## SiO2 [P212121]
HSE06, on the structure from r²SCAN results
HSE06 electronic dielectric constant: 2.11
experiment: SiO2 (amorphous): electronic permittivity 2.098 (extrapolated from visible refractive index, refractive index dispersion)

## Zn₂SiTe₄ [No. 82], temperature: 300
Boltzmann equation in r²SCAN results
direction-averaged lattice contribution to the thermal conductivity at 300 K from Boltzmann transport theory at the r2SCAN level: 5.33 W/m·K
lowest principal lattice thermal conductivity at 300 K from the phonon Boltzmann equation with r2SCAN force constants: 4.20 W/m·K
ratio of maximum to minimum directional lattice thermal conductivity at 300 K from the Boltzmann transport equation with the r2SCAN functional: 1.40
mean relative phonon linewidth at 300 K (BTE, r2SCAN): 0.80 %
relative coherence contribution to the lattice thermal conductivity at 300 K (BTE, r2SCAN): 1.00 %